DFT results

| Formula | Case | Theory | Remark | Thermodynamic threshold (T = 0 K) [eV] |
|---|---|---|---|---|
| gas-phase electron-impact dissociative ionization e + WCl(NH₂) → WCl⁺ + NH₂ + 2e | - | CCSD(T)//ωB97X-D3(BJ) | not checked against measurements; a ground state's spin is unsure | 12.09 |
| the gas-phase dissociative ionization e⁻ + Mo(C2H4)(CO)3 → Mo(C2H4)(CO)2⁺ + CO + 2 e⁻ | - | PBE0-D3(BJ)//ωB97X-D3(BJ) | not checked against measurements; a ground state's spin is unsure | 9.26 |
| gas-phase dissociative ionization e⁻ + EtCpH → EtCp + H⁺ + 2 e⁻ | parent molecule: 1-ethylcyclopentadiene | PBE0-D3(BJ)//ωB97X-D3(BJ) | - | 16.91 |
| the gas-phase dissociative ionization e⁻ + Se(NMe2) → Se⁺ + NMe2 + 2 e⁻ | - | ωB97M-V//ωB97X-D3(BJ) | not checked against measurements | 12.16 |
| gas-phase dissociative electron attachment e⁻ + HfEt(NMe2) → HfEt⁻ + NMe2 | - | ωB97M-V//ωB97X-D3(BJ) | not checked against measurements; the spin-orbit correction may lower a closed shell slightly too much | 3.97 |
| the gas-phase ion-pair formation e⁻ + La(SH) → La⁺ + SH⁻ + e⁻ | - | ωB97M-V//ωB97X-D3(BJ) | not checked against measurements; spin-contaminated; an atom's spin-orbit lowering may be too small | 7.03 |
| gas-phase dissociative ionization e⁻ + ZrCpF → ZrCp + F⁺ + 2 e⁻ | - | ωB97M-V//ωB97X-D3(BJ) | not checked against measurements; a ground state's spin is unsure | 24.36 |
| gas-phase ion-pair formation e⁻ + W(O)Me → WMe⁺ + O⁻ + e⁻ | - | ωB97M-V//ωB97X-D3(BJ) | not checked against measurements | 13.09 |
| gas-phase dissociative ionization e⁻ + RhCp(chd) → Rh(chd)⁺ + Cp + 2 e⁻ | chd: 1,3-cyclohexadiene | r²SCAN-D4//ωB97X-D3(BJ) | not checked against measurements | 10.25 |
| LaO(g) + e⁻ → La⁻(g) + O(g) | - | CCSD(T)//ωB97X-D3(BJ) | not checked against measurements; an atom's spin-orbit lowering may be too small | 7.52 |
| SH⁻ formation from AlH₂(SH) by gas-phase DEA with loss of neutral AlH₂ | - | r²SCAN-D4//ωB97X-D3(BJ) | not checked against measurements | 1.79 |
| electron-impact fragmentation of RuO₄ gas into the cation RuO₃⁺ and the atomic anion O⁻ | - | r²SCAN-D4//ωB97X-D3(BJ) | not checked against measurements; the double hybrid and the other functionals disagree | 13.65 |
| the gas-phase dissociative ionization e⁻ + MoF5 → MoF4 + F⁺ + 2 e⁻ | - | CCSD(T)//ωB97X-D3(BJ) | not checked against measurements; some of this molecule's thresholds have a large triples correction | 21.34 |
| the gas-phase dissociative electron attachment e⁻ + MoEt → Mo⁻ + C2H5 | - | CCSD(T)//ωB97X-D3(BJ) | not checked against measurements | 1.15 |
| gas-phase DEA reaction SnFCl₃ + e⁻ → SnFCl₂ + Cl⁻ | - | r²SCAN-D4//ωB97X-D3(BJ) | not checked against measurements | -0.09 |
| gas-phase DEA reaction SnOCl₂ + e⁻ → SnOCl + Cl⁻ | - | r²SCAN-D4//ωB97X-D3(BJ) | not checked against measurements | -0.73 |
| gas-phase dissociative ionization e⁻ + InMe(OAc) → InMe + OAc⁺ (rearranged) + 2 e⁻ | - | CCSD(T)//ωB97X-D3(BJ) | not checked against measurements | 10.58 |
| the gas-phase dissociative ionization e⁻ + BH3(AsH3) → BH2(AsH3)⁺ + H + 2 e⁻ | - | B2GP-PLYP-D3(BJ)//ωB97X-D3(BJ) | not checked against measurements | 10.41 |
| gas-phase dissociative electron attachment e⁻ + SnMe(OH) → SnMe + OH⁻ | - | B2GP-PLYP-D3(BJ)//ωB97X-D3(BJ) | not checked against measurements | 2.20 |
| dissociative electron attachment to gas-phase GeF₃Br yielding GeF₂Br⁻ + F | - | B2GP-PLYP-D3(BJ)//ωB97X-D3(BJ) | not checked against measurements | 1.39 |
| the gas-phase dissociative electron attachment e⁻ + SiHCl → SiCl + H⁻ | - | CCSD(T)//ωB97X-D3(BJ) | not checked against measurements | 2.38 |
| gas-phase DEA reaction MnBr₃ + e⁻ → MnBr₂ + Br⁻ | - | B2GP-PLYP-D3(BJ)//ωB97X-D3(BJ) | not checked against measurements | -2.28 |
| gas-phase dissociative electron attachment e⁻ + Ni(MeCp)F → NiF + MeCp⁻ | - | PBE0-D3(BJ)//ωB97X-D3(BJ) | not checked against measurements | 2.09 |
| dissociative electron attachment to gas-phase SiClBr yielding SiCl⁻ + Br | - | ωB97M-V//ωB97X-D3(BJ) | not checked against measurements | 2.64 |